1. Ba₃NiO₄ in I4/mmm, No. 139: r2SCAN meta-GGA density ρ 6.422 g/cm3, mean NN distance 2.209 angstrom, lattice constant a 6.228 angstrom, cell length c 7.128 angstrom, ⟨d⟩ from the Ni site to its 4 NNs 1.893 angstrom